amorphous InGaZnO4, In atom (neighbours O at 2.08, 2.14, 2.21 and 2.30 Å; H at 1.73 Å; nearest metal Zn at 3.23 Å; 1.73 Å from the defect) at interstitial H (charge -1; as H on metal; nearest metals In at 1.7 Å, Ga at 1.9 Å, Ga at 2.9 Å, In at 3.4 Å and In at 3.5 Å)
functional: HSE06 ΔSCF on r2SCAN geometries
remark: not checked against measurements; a learned potential made the glass; usually not the lowest form at this charge; without the cell's charged background, about 0.2 eV higher per unit of positive charge
In 3d core-level shift (CLS) from the mean In binding energy in the pristine film: 0.13 eV